Simulation summary

| Crystal | Space group | Method | Bulk modulus K [GPa] |
|---|---|---|---|
| In6 La1 | P4/nbm, tetragonal | MACE-MPA-0 (machine-learned potential) | 46 |
| Nb1 Ta1 Ti1 | I4mm, tetragonal | PET-OMAD-S (machine-learned potential) | 134 |
| Cu3 In2 Pd4 | C2/m, monoclinic | PET-MAD-S 1.6 (machine-learned potential) | 126 |
| C1 O2 Ti6 | Pnnm, orthorhombic | DFT (PBEsol) | 187 |